First-principles data

Within r²SCAN on HSE06 geometries, the W_{Al} defect in wurtzite AlN (charge +2, spin 1/2, about Cs symmetry, nucleus: Al with 4 N at 1.87 to 1.96 Å, 3.23 Å from the atom with the most spin) (remark: the isotropic part lacks core polarization) is found to have an isotropic ²⁷Al HFCC of 28.5 MHz and a ²⁷Al anisotropic hyperfine constant b (A∥ = a + 2b) of 2.88 MHz.

Within RPBE//rev-vdW-DF2, the reaction Ru(acac)2(CO)2* → Ru(acac)(CO)2* + acac* on Al-terminated RuAl(100) precovered with 1.9 CH3CH(CH2)CH3 per nm² (1.61 nm² cell, acac: acetylacetonate) (remark: the clean surface was searched harder than the layer; the top lies below the separated reactants or products) is found to have a transition-state energy relative to that on the clean surface, both referenced to the gas phase of 0.24 eV.

Within r²SCAN+rVV10, the etch step Cl2(g) → Cl (on 1 La) + Cl (on 2 La and 1 O) (Cl2 breaking its Cl-Cl bond) on bare (0001) surface of hexagonal La2O3 (1.20 nm² surface cell) (remark: the molecule's bond ends only stretched, and its full parting wasn't followed) is found to have an outward supercell dipole with surface-bound products minus that of the starting surface of -0.55 e Å.

Within PBEsol ΔSCF on r²SCAN+rVV10 geometries, an N atom (in C7H19N2Sn; bonded to 2 C and Sn, and to Zn of the surface; one of 2 alike) of the adsorbed product of the step O-H* + Sn(iPr)(NMe2)3 → O-Sn(iPr)(NMe2)2* + HNMe2 on hydroxylated w-ZnO(0001) with a bridging OH coverage of 5.6 nm⁻² (adsorbed at an areal density of 0.92/nm²) (remark: not checked against measurements; the slab has an unscreened polarization field; the product may have lower forms) is found to have a core-level N 1s binding-energy shift (relative to N bonded to 2 C and Sn in gaseous Sn(iPr)(NMe2)3) of -1.71 eV.

The Ir_{Zn} defect in ZnTe (F-43m) was studied in r²SCAN+rVV10 with HSE06 band edges (remark: such peaks were too low in GaN), where its emission maximum assuming radiative hole capture by a center of charge -1 equals 1.05 eV.

gaseous GaMe2I (name: iododimethylgallium) was studied in binary-encounter-Bethe (BEB) theory on G0W0 levels//ωB97X-D3(BJ) (remark: not checked against measurements), where its electron energy at the ionization cross section maximum equals 64 eV.

A Zn atom (neighbours O at 1.92, 1.96, 2.06 and 2.09 Å; nearest metal Zn at 2.95 Å; 2.49 Å from the defect) at interstitial H (charge +1; as a hydroxyl; nearest metals Zn at 2.4 Å, Zn at 2.4 Å, Zn at 2.5 Å, In at 2.7 Å and Zn at 2.8 Å) in amorphous multicomponent oxide with In, Ga and Zn cations in a mole ratio of 1:1:2 was studied in LAK ΔSCF on r²SCAN geometries (remark: not checked against measurements; a learned potential made the glass; includes a lasting rearrangement of the glass; without the cell's charged background, about 0.2 eV higher per unit of positive charge), where its E_B(Zn 2p) − ⟨E_B(Zn 2p, defect-free film)⟩ equals 0.12 eV.

Within LDA on r²SCAN+rVV10 geometries, a shorted metal-ferroelectric-metal structure of Pca2_1 HfO2(001) with Mo(110) as top and bottom electrodes (8 cation planes thick, bcc Mo strained to fit the film, abrupt single-domain model, polarization counted from cubic fluorite, with 1/2 H added for each outermost cation at its top interface, polarized toward the top interface) (remark: the same calculation in HSE06 missed its lab check) is found to have an electron barrier height for polarization directed away from the interface of 1.57 eV, an electron SBH at the interface on the head side of the polarization vector of 1.88 eV, a φ_Bp at the interface where P points from the electrode into the film of 2.74 eV and a φ_Bp at the interface where P points from the film into the electrode of 2.43 eV.